- Al2GaPSb2 [P3m1], (0001) in-plane biaxial strain of +3.6%, no out-of-plane cell relaxation: PET-OMAD-S (machine-learned potential) elastic strain energy 25.52 meV atom⁻¹, average in-plane stress (tensile positive) 4.049 GPa
- PbSiO3 [Pm-3m], (001) in-plane biaxial strain of -4.5%, no out-of-plane cell relaxation: r²SCAN elastic strain energy 74.93 meV atom⁻¹, average in-plane stress (tensile positive) -29.56 GPa
- WAlO4 [Cmmm], -2% biaxial strain in the (001) plane: PET-OMAD-S (machine-learned potential) elastic strain energy 13.20 meV atom⁻¹, average in-plane stress (tensile positive) -11.03 GPa
- beta-TeO3, +3% uniaxial deformation along [0001]: r²SCAN elastic strain energy 7.088 meV atom⁻¹, stress along the uniaxial loading direction (positive for tension) 6.842 GPa
- ordered Si0.5Sn0.5 [P-6m2], biaxially strained by +1% in the (0001) plane: PBEsol elastic strain energy 2.408 meV atom⁻¹, average in-plane stress (tensile positive) 1.386 GPa
- InZnAgMn [P4mm], -2.25% uniaxial deformation along [110]: PET-OMat-S (machine-learned potential) (remark: doubtful: it relaxed to a cell whose proportions differ from the given one's by over 8%) elastic strain energy 1.988 meV atom⁻¹, stress along the uniaxial loading direction (positive for tension) -1.807 GPa
- D022 VAl3 [I4/mmm], +0.5% biaxial strain in the (110) plane: MACE-MPA-0 (machine-learned potential) elastic strain energy 0.719 meV atom⁻¹, average in-plane stress (tensile positive) 1.596 GPa
- SnGe3SeTe3 [Pm], biaxially strained by -1.5% in the (001) plane: r²SCAN+rVV10 elastic strain energy 3.177 meV atom⁻¹, average in-plane stress (tensile positive) -1.224 GPa
- CdRbClBr2 [P2_1/m], biaxially strained by -1.5% in the (001) plane: PBEsol elastic strain energy 0.992 meV atom⁻¹, average in-plane stress (tensile positive) -0.330 GPa
- ordered Zr0.5Ti0.5Se2 [P2/m], (100) in-plane biaxial strain of +3%, no out-of-plane cell relaxation: r²SCAN+D3(BJ) elastic strain energy 18.25 meV atom⁻¹, average in-plane stress (tensile positive) 3.907 GPa
- ZnCdMg2O4 [P-4m2], -1% uniaxial deformation along [001]: BLYP elastic strain energy 0.257 meV atom⁻¹, stress along the uniaxial loading direction (positive for tension) -0.528 GPa
- CoPtO2 delafossite, +0.75% shear deformation between [0001] and [11-20]: CHGNet 0.3.0 (machine-learned potential) elastic strain energy 0.067 meV atom⁻¹, shear stress component 0.268 GPa